Computed values

With PBEsol on rescaled r²SCAN geometries, we obtain for a free-standing 1.21 nm diameter [2-1-10] nanowire of WC [P-6m2] (32 atoms per repeat, as W16C16) (remark: functionals differ widely on its moments; its moments gain little, and may vanish with more k-points) a DOS at E_F of 0.531 states/(eV atom).
Calculations on the elementary step SiH₂Br* → SiH₂* + Br* on Si-terminated MoSi₂(101̄1) (hexagonal phase) with harmonic transition-state theory on optB88-vdW//rev-vdW-DF2 (remark: the same calculation in rev-vdW-DF2 missed its lab check on barriers; the surface itself rearranges) yield a log10 of the reverse rate coefficient in s⁻¹ per surface site at 300 °C, for unit coverages of the reacting species of 7.2.
With RPBE-D3//r²SCAN+rVV10, we obtain for RuCp2 adsorbed on α-cristobalite SiO2(101) with 2.4 OSiMe3 and 2.4 OH per nm² (undissociated, 0.61 molecules/nm²) (remark: not checked against measurements; one of several forms of this termination) an adsorbate binding energy E_b (more negative = stronger binding) of -0.51 eV.
Calculations on the reaction Zr(NMe2)4 → C8H23N4Zr* + H* (by C-H scission; Zr(NMe2)4 = tetrakis(dimethylamido)zirconium) at a full inhibitor layer of aniline (bound by aniline → C6H6N* + ½ H2; 2.0 per nm²) on clean W(110) surface (slab cell with a surface area of 1.48 nm²) with rev-vdW-DF2//r²SCAN+rVV10 (remark: not checked against measurements; its electronic state is in doubt) yield an activation energy from the adsorbed state of 0.55 eV.
Calculations on a Ru(Ga) center in gallium(III) nitride (charge state +1, free-carrier scattering neglected, defect concentration 1 × 10²⁰ cm⁻³) with HSE06 (partly with r²SCAN force constants) + T-matrix and Boltzmann transport (remark: the same calculation in r2SCAN missed its lab check on dopants that give free carriers; the defect's scattering is probably a little low; from a small supercell, whose images affect the defect strongly) yield a defect contribution to the mean phonon scattering rate at 1 THz of 0.027 ns⁻¹, a defect contribution to the mean phonon scattering rate at 1.5 THz of 0.17 ns⁻¹, a defect contribution to the mean phonon scattering rate at 2 THz of 0.75 ns⁻¹, a defect contribution to the mean phonon scattering rate at 3 THz of 19 ns⁻¹, a defect contribution to the mean phonon scattering rate at 4 THz of 82 ns⁻¹ and a defect contribution to the mean phonon scattering rate at 6 THz of 35 ns⁻¹.
With rev-vdW-DF2, we obtain for the transition state for diffusion of N into the Al-terminated Al3Ta(110) surface (1.4 N atoms/nm², between its most stable site up to 2.15 Å deep and that 2.15 to 4.3 Å deep) a N z-coordinate relative to the top atoms of the clean slab (positive towards vacuum) of -2.66 Å, a minimum N–Al interatomic distance of 1.80 Å, a minimum N–Ta interatomic distance of 2.14 Å and a QTAIM charge of N of -2.20 e.
With RPBE on r²SCAN geometries, we obtain for iridium in place of an tungsten atom in amorphous W₃₉Si₂₃N₃₈ (averaged over sites) (remark: not checked against measurements; a learned potential made the glass; sites were chosen for an easy hop of the host's atom) a binding energy to a neighboring W vacancy (positive = attractive) of -0.10 eV, a barrier to jump into a neighbouring W vacancy of 1.26 eV and a vacancy-hop activation energy relative to W self-diffusion (migration barrier difference minus binding energy) of -0.05 eV.
With harmonic transition-state theory on RPBE//rev-vdW-DF2, we obtain for cyclo[CH(SiI)CHCHCHCH](ads) → cyclo[CH(Si)CHCHCHCH](ads) + I(ads) over Si-terminated TaSi₂ (101̄2) (remark: the barrier may be too low, as DFT didn't follow the whole path) a log10 of the forward rate constant in s⁻¹ at 200 °C of 9.3, a log10 of the forward rate constant in s⁻¹ at 300 °C of 9.8 and a log10 of the forward rate constant in s⁻¹ at 400 °C of 10.2.